First-principles data

In experiments on SnO2 (tetragonal, P42/mnm), the formation enthalpy is -580.7 kJ/mol, or -2.006 eV/atom (298 K). When pyrite-type SnO2 [Pa-3] is calculated with SevenNet-0 (machine-learned potential), the heat of formation is -1.58 eV/atom.

When Mg₂Hg₂ZnS₅ [Cm] is calculated with DFT-r2SCAN, the cell length a is 13.35 Å, the b-axis lattice constant is 4.028 Å and the c-axis length is 9.894 Å.

We ran OFR2 on SrCaSb₂O₂Se₃ [Cm] and found that its hole eff. mass (directional harmonic avg.) is 0.285 m₀.

We ran rVV10 on a 2D form of GaS₂ [P1̄] (3 layers) and found that its electron band mass is 0.37 m₀.

We ran DFT-r2SCAN on Fe₆Ga₂B [P6̄2m] and found that its magnetic moment per atom is 1.67 μB per atom.

When neutral carbon at an interstitial site in Sr₂NiCuAs₂ [P6̄m2] (24-atom cell, from the pure elements) is calculated with DFT-r2SCAN (remark: doubtful), the energy of formation is 2.53 eV.

We ran DFT-PBEsol on FrYO₂ [P6₃/mmc] and found that its computed maximum gap around the Fermi energy is 2.620 eV and its computed energy separation between the highest filled and lowest empty states is 2.620 eV.

When a cadmium-on-copper substitution in Pt₂CuS₄ [P2/m] (1 in 4) is calculated with TASK, the computed maximum gap around the Fermi energy is 0.439 eV and the computed energy separation between the highest filled and lowest empty states is 0.000 eV.